Computed values

adsorbed AlH(N(CH₃)₂)2 on Al₃Sc(111) (Al/Sc termination)
functional: optB88-vdW//rev-vdW-DF2
remark: the same calculation in rev-vdW-DF2 missed its lab check on binding energies
ΔG_ads (harmonic approximation, 200 °C, 10 Pa): -0.75 eV
ΔG_ads (harmonic approximation, 300 °C, 10 Pa): -0.47 eV
ΔG_ads (harmonic approximation, 400 °C, 10 Pa): -0.18 eV

InGaZnO₄:Ti (R3m, 11.1% substitution on the Ga site, [Ti] = 1.4×10²¹ cm⁻³), gallium and zinc occupying different crystal layers, neutral dopant superlattice, r2SCAN cell parameters of the undoped host, SOC excluded
functional: HSE06 on r²SCAN geometries
remark: not checked against measurements
calculated bandgap of the undoped material: 2.995 eV

reduced-density amorphous InGaZnO₄ (ρ = 4.75 g cm⁻³), In atom (bonded to 5 O; 3.12 Å from the defect) at interstitial H (charge +1; as a hydroxyl; nearest metals Zn at 2.3 Å, Zn at 2.4 Å, In at 2.6 Å, Zn at 2.7 Å and Ga at 2.9 Å)
functional: r2SCAN
remark: not checked against measurements; a learned potential made the glass; without the cell's charged background, about 0.2 eV higher per unit of positive charge; with the core hole its sign may differ
initial-state In 1s core-level binding energy shift relative to the In average in the defect-free film: 0.25 eV
ΔE_B(In 1s, initial state) with respect to the same site in the defect-free cell: 0.23 eV

the aqueous cleavage of the Sc-O bond of Sc(OH)F(H2O)-OSc(OH)2(H2O) (a cluster model of Sc2O3) by HCl, 3 further explicit waters, etchant at 1 mol/L, its parts already together, a path on which the metal first binds the new group
functional: PBE0-D3(BJ)/SMD//B3LYP-D4
remark: this method missed its lab check; the vibrations don't confirm a saddle; includes the metal's uptake of water; the metal may hold too few waters; forms with a further bridge, which can be much lower, were left out
ΔG of TS1 for Sc-Cl bond formation at 25 °C with respect to the separate reactants: -68.2 kJ mol⁻¹

Al2 Ca1 (Fd3̄m), 0.2 at.% Ca-rich
functional: PBEsol + dilute-defect thermodynamics
remark: the same calculation in r2SCAN missed its lab check on diffusion in compounds; a lower path may exist
effective activation energy for diffusion via the Ca interstitial at 300 °C (formation + migration): 3.61 eV

the gas-phase dissociative electron attachment e⁻ + AlMe2(SH) → AlMe2⁻ + SH
functional: B2GP-PLYP-D3(BJ)//ωB97X-D3(BJ)
remark: not checked against measurements
thermochemical threshold at 0 K: 3.35 eV

the gas-phase dissociative electron attachment e⁻ + Ir(MeCp)(C4H6) → Ir(C4H6)⁻ + MeCp, ligand: butadiene
functional: ωB97M-V//ωB97X-D3(BJ)
remark: not checked against measurements
thermochemical threshold at 0 K: 4.48 eV

4H-SiC:Al (P63mc, [Al] = 3.0×10²¹ cm⁻³, 6.25% of Si sites), neutral dopant in a periodic supercell, hexagonal site with 4 C neighbors, undoped r2SCAN lattice parameters, 3m site symmetry, without SOC
functional: LAK on r²SCAN geometries
remark: the same calculation in HSE06 missed its lab check; another form is close in energy, and other methods may prefer it
Drude effective mass for an equal density of holes in the rigid bands of the undoped host: 1.12 m_e
unscreened plasma frequency ħω_p (rigid-band model of the undoped host, same hole density): 1.93 eV